Calculated properties

compound  system  functional  remark  broken back-bond count per simulation cell
I/ZrN(100) with 1.2 I atoms nm⁻² adsorbed on the originally clean surface  lateral cell area of 0.84 nm²  r²SCAN+rVV10  -  0
initially clean Pd(111) after adsorption of 5.1 Br atoms per nm²  lateral cell area of 0.79 nm²  r²SCAN+rVV10  its electronic state is in doubt; r2SCAN+rVV10's magnetism here may be an artefact  0
Si(110), with one H on each top Si atom, after adsorbing 3.2 HCl per nm²  1.25 nm² cell  r²SCAN+rVV10  a rebuilt layer, which a real surface needn't reach  5
TiO2-terminated tetragonal SrTiO3(001), initially bare, with 7.4 O per nm² each replaced by 2 F  lateral cell area of 1.21 nm²  r²SCAN+rVV10  a rebuilt layer, which a real surface needn't reach; the slab may be too thin  16
H/NbN(100) with 10.3 H atoms nm⁻² adsorbed on the originally clean surface  lateral cell area of 0.78 nm²  r²SCAN+rVV10  a rebuilt layer, which a real surface needn't reach  4
initially clean Ta(110) after adsorption of 26.1 O atoms per nm²  lateral cell area of 0.92 nm²  r²SCAN+rVV10  a rebuilt layer, which a real surface needn't reach  18
restructured a-Si3N4 bearing F and NH, with 3.4 HF nm⁻² adsorbed  lateral cell area of 1.16 nm²  r²SCAN+rVV10  a rebuilt layer, which a real surface needn't reach; one patch of a glass that a learned potential made  9
hydroxylated monoclinic ZrO2(001), with 7.5 bridging OH per nm², after replacing 7.5 OH per nm² by Br  lateral cell area of 1.07 nm²  r²SCAN+rVV10  -  0
initially clean Cu(100) after adsorption of 23.7 F atoms per nm²  lateral cell area of 1.01 nm²  r²SCAN+rVV10  a rebuilt layer, which a real surface needn't reach  44
4H-SiC(000-1) with one H on each top C atom, after adsorbing 1.0 HF per nm²  lateral cell area of 0.98 nm²  r²SCAN+rVV10  a rebuilt layer, which a real surface needn't reach; on the hexagonally stacked one of this polytype's two terraces  1
diamond(111), with one H on each top C atom, after replacing 4.6 H per nm² by F  lateral cell area of 0.88 nm²  r²SCAN+rVV10  -  0
initially clean Ir(100) after adsorption of 27.2 O atoms per nm²  lateral cell area of 1.18 nm²  r²SCAN+rVV10  a rebuilt layer, which a real surface needn't reach  68